Simulation summary

A Zn atom (bonded to 4 O; 2.53 Å from the defect) at interstitial H (charge +1; as a hydroxyl; nearest metals Zn at 2.4 Å, Zn at 2.5 Å, In at 2.5 Å, Zn at 2.5 Å and Ga at 2.6 Å) in amorphous phase of In-Ga-Zn-O with 5:1:6 cation stoichiometry was studied in r²SCAN (remark: such values missed their lab check; a learned potential made the glass; the sign means little, as η is near 1), where its quadrupole coupling C_Q of ⁶⁷Zn equals 9.1 MHz and its field-gradient asymmetry η equals 0.90.
Within HSE06 on r2SCAN geometries, a Zn atom (bonded to 4 O at 1.94 to 2.08 Å) in amorphous phase of In-Ga-Zn-O with 2:1:2 cation stoichiometry (undefected host, quenched structure no. 4) (remark: such values missed their lab check; a learned potential made the glass) is found to have a quadrupole coupling C_Q of ⁶⁷Zn of -26.3 MHz.
Within r²SCAN, a Zn atom (bonded to 4 O and 1 H; to 4 O without the defect; 2.09 Å from the defect) at interstitial H (charge -1; as H on metal; nearest metals Ga at 1.6 Å, Zn at 2.1 Å, Zn at 3.0 Å, In at 3.2 Å and Zn at 3.3 Å) in amorphous In-Ga-Zn oxide (In:Ga:Zn = 1:1:2) (remark: such values missed their lab check; a learned potential made the glass; usually not the lowest form at this charge; includes a lasting rearrangement of the glass) is found to have a quadrupole coupling C_Q of ⁶⁷Zn of -23.2 MHz and a field-gradient asymmetry η of 0.71.
Within r²SCAN, a Zn atom (bonded to 4 O; to 3 O without the defect; 2.27 Å from the defect) at interstitial H (charge -1; as a hydroxyl; nearest metals Zn at 2.3 Å, Zn at 2.4 Å, Ga at 3.0 Å, In at 3.0 Å and Zn at 3.0 Å) in low-density amorphous InGaZnO4 (5.53 g/cm³) (remark: such values missed their lab check; a learned potential made the glass; metals trap two of the electrons, and in HSE06 such forms are almost never as stable as charge +1; includes a lasting rearrangement of the glass) is found to have a quadrupole coupling C_Q of ⁶⁷Zn of -13.0 MHz and a field-gradient asymmetry η of 0.64.
A Zn atom (bonded to 4 O; 3.63 Å from the defect) at interstitial H (charge -1; as H on metal; nearest metals In at 1.8 Å, In at 1.9 Å, Zn at 2.9 Å, In at 3.0 Å and Zn at 3.4 Å) in amorphous In-Zn oxide (In:Zn = 2:1) was studied in HSE06 on r2SCAN geometries (remark: such values missed their lab check; a learned potential made the glass; usually not the lowest form at this charge; the sign means little, as η is near 1), where its quadrupole coupling C_Q of ⁶⁷Zn equals 24.3 MHz.
A Zn atom (neighbours O at 1.92, 1.95 and 2.06 Å; H at 1.73 Å; nearest metal Zn at 2.83 Å; 1.73 Å from the defect) at an O vacancy holding one H (charge +1; as H on metal; the missing O was bonded to 3 In and 1 Zn; nearest metals Zn at 2.0 Å, In at 2.2 Å, In at 2.2 Å, In at 2.7 Å and Zn at 3.3 Å) in amorphous indium-zinc oxide (1:1 In:Zn) was studied in HSE06 on r2SCAN geometries (remark: such values missed their lab check; a learned potential made the glass), where its quadrupole coupling C_Q of ⁶⁷Zn equals 19.8 MHz and its field-gradient asymmetry η equals 0.75.
Within r2SCAN with semicore states, a Zn atom (bonded to 5 O at 1.91 to 2.24 Å) in amorphous phase of In-Ga-Zn-O with 5:1:3 cation stoichiometry (undefected host, quenched structure no. 2) (remark: such values missed their lab check; a learned potential made the glass) is found to have a quadrupole coupling C_Q of ⁶⁷Zn of 19.9 MHz.
A Zn atom (bonded to 4 O; 2.97 Å from the defect) at an O vacancy holding two H (charge 0; as two H on metals; the missing O was bonded to 3 In and 1 Zn; nearest metals In at 2.1 Å, Zn at 2.1 Å, In at 2.2 Å, In at 2.6 Å and Zn at 2.9 Å) in amorphous indium-zinc oxide (1:3 In:Zn) was studied in HSE06 on r2SCAN geometries (remark: such values missed their lab check; a learned potential made the glass), where its quadrupole coupling C_Q of ⁶⁷Zn equals 13.9 MHz.
A Zn atom (bonded to 3 O and 1 H; to 4 O without the defect; 1.94 Å from the defect) at an O vacancy holding one H (charge +1; as H on metal; the missing O was bonded to 2 Ga and 2 Zn; nearest metals Ga at 1.9 Å, Zn at 2.1 Å, Zn at 2.5 Å, Ga at 3.0 Å and Zn at 3.1 Å) in amorphous phase of In-Ga-Zn-O with 1:3:6 cation stoichiometry was studied in r²SCAN (remark: such values missed their lab check; a learned potential made the glass), where its quadrupole coupling C_Q of ⁶⁷Zn equals 35.5 MHz and its field-gradient asymmetry η equals 0.62.
Within r²SCAN, a Zn atom (bonded to 4 O; 2.43 Å from the defect) at an O vacancy (charge 0; the missing O was bonded to 1 In, 1 Ga and 2 Zn; nearest metals Ga at 1.7 Å, In at 1.9 Å, Zn at 2.4 Å, Zn at 2.9 Å and Zn at 2.9 Å) in amorphous phase of In-Ga-Zn-O with 3:1:2 cation stoichiometry (remark: such values missed their lab check; a learned potential made the glass; includes a lasting rearrangement of the glass) is found to have a quadrupole coupling C_Q of ⁶⁷Zn of 38.0 MHz and a field-gradient asymmetry η of 0.59.
A Zn atom (bonded to 4 O; 2.98 Å from the defect) at interstitial H (charge +1; as a hydroxyl; nearest metals Zn at 2.4 Å, Zn at 2.5 Å, Zn at 2.6 Å, Zn at 2.6 Å and Zn at 2.7 Å) in amorphous In-Zn oxide (In:Zn = 1:5) was studied in HSE06 on r2SCAN geometries (remark: such values missed their lab check; a learned potential made the glass; includes a lasting rearrangement of the glass), where its quadrupole coupling C_Q of ⁶⁷Zn equals -14.7 MHz.
A Zn atom (bonded to 4 O; 3.62 Å from the defect) at interstitial H (charge -1; as H on metal; nearest metals Zn at 1.6 Å, Zn at 1.8 Å, Zn at 2.6 Å, Ga at 2.9 Å and Zn at 3.2 Å) in amorphous gallium-zinc oxide (1:5 Ga:Zn) was studied in HSE06 on r2SCAN geometries (remark: such values missed their lab check; a learned potential made the glass; usually not the lowest form at this charge; the sign means little, as η is near 1), where its quadrupole coupling C_Q of ⁶⁷Zn equals -25.0 MHz.
Within LAK on r2SCAN geometries, a Zn atom (bonded to 4 O; 3.77 Å from the defect) at interstitial H (charge -1; as H on metal; nearest metals In at 1.7 Å, In at 2.0 Å, Ga at 2.6 Å, Ga at 2.7 Å and Ga at 3.5 Å) in amorphous phase of In-Ga-Zn-O with 3:2:1 cation stoichiometry (remark: such values missed their lab check; a learned potential made the glass; usually not the lowest form at this charge) is found to have a quadrupole coupling C_Q of ⁶⁷Zn of 24.0 MHz.
A Zn atom (bonded to 4 O; to 5 O without the defect; 3.13 Å from the defect) at an O vacancy holding one H (charge -1; as H on metal; the missing O was bonded to 2 Ga and 2 Zn; nearest metals Ga at 1.1 Å, Ga at 1.7 Å, Zn at 2.5 Å, Ga at 3.2 Å and Zn at 3.4 Å) in amorphous gallium-zinc oxide (2:1 Ga:Zn) was studied in HSE06 on r2SCAN geometries (remark: such values missed their lab check; a learned potential made the glass; metals trap two of the electrons, and in HSE06 such forms are almost never as stable as charge +1; includes a lasting rearrangement of the glass), where its quadrupole coupling C_Q of ⁶⁷Zn equals -13.0 MHz.
Within r²SCAN, a Zn atom (bonded to 4 O at 1.90 to 2.06 Å) in amorphous In-Ga-Zn oxide (In:Ga:Zn = 1:1:4) (defect-free, quenched sample 3) (remark: such values missed their lab check; a learned potential made the glass; the sign means little, as η is near 1) is found to have a quadrupole coupling C_Q of ⁶⁷Zn of -14.5 MHz and a field-gradient asymmetry η of 0.96.
A Zn atom (bonded to 4 O at 1.95 to 2.00 Å) (the higher in coupling of 2 such) in amorphous indium-zinc oxide (1:2 In:Zn) (undefected host, quenched structure no. 1) was studied in HSE06 on r2SCAN geometries (remark: such values missed their lab check; a learned potential made the glass; the sign means little, as η is near 1), where its quadrupole coupling C_Q of ⁶⁷Zn equals 10.9 MHz.
A Zn atom (bonded to 5 O; 3.73 Å from the defect) at interstitial H (charge -1; as a hydroxyl; nearest metals Ga at 2.4 Å, Zn at 2.6 Å, In at 2.9 Å, Zn at 3.0 Å and Zn at 3.0 Å) in amorphous In-Ga-Zn oxide (In:Ga:Zn = 1:3:2) was studied in r²SCAN (remark: such values missed their lab check; a learned potential made the glass; metals trap two of the electrons, and in HSE06 such forms are almost never as stable as charge +1; includes a lasting rearrangement of the glass), where its quadrupole coupling C_Q of ⁶⁷Zn equals -17.2 MHz and its field-gradient asymmetry η equals 0.72.
A Zn atom (bonded to 4 O; 3.97 Å from the defect) at an O vacancy (charge 0; the missing O was bonded to 1 Ga and 2 Zn; nearest metals Ga at 1.4 Å, Zn at 1.6 Å, Zn at 2.2 Å, Ga at 3.1 Å and Ga at 3.5 Å) in amorphous gallium-zinc oxide (1:1 Ga:Zn) was studied in LAK on r2SCAN geometries (remark: such values missed their lab check; a learned potential made the glass), where its quadrupole coupling C_Q of ⁶⁷Zn equals 20.1 MHz.
A Zn atom (bonded to 4 O at 1.89 to 2.02 Å) in amorphous In-Ga-Zn oxide (In:Ga:Zn = 2:2:1) (defect-free, quenched sample 4) was studied in r²SCAN (remark: such values missed their lab check; a learned potential made the glass), where its quadrupole coupling C_Q of ⁶⁷Zn equals -24.2 MHz and its field-gradient asymmetry η equals 0.29.
A Zn atom (bonded to 5 O; 2.52 Å from the defect) at interstitial H (charge -1; as a hydroxyl; nearest metals Zn at 2.5 Å, Zn at 2.5 Å, Zn at 2.6 Å, In at 2.7 Å and In at 2.7 Å) in amorphous phase of In-Ga-Zn-O with 2:1:3 cation stoichiometry was studied in HSE06 on r2SCAN geometries (remark: such values missed their lab check; a learned potential made the glass; metals trap two of the electrons, and in HSE06 such forms are almost never as stable as charge +1; includes a lasting rearrangement of the glass), where its quadrupole coupling C_Q of ⁶⁷Zn equals 14.1 MHz.
Within LAK on r2SCAN geometries, a Zn atom (bonded to 4 O; 2.61 Å from the defect) at an O vacancy holding two H (charge 0; as two H on metals; the missing O was bonded to 2 In and 2 Ga; nearest metals Ga at 1.7 Å, Ga at 2.2 Å, In at 2.4 Å, In at 2.4 Å and Zn at 3.6 Å) in amorphous phase of In-Ga-Zn-O with 4:2:3 cation stoichiometry (remark: such values missed their lab check; a learned potential made the glass) is found to have a quadrupole coupling C_Q of ⁶⁷Zn of -21.8 MHz.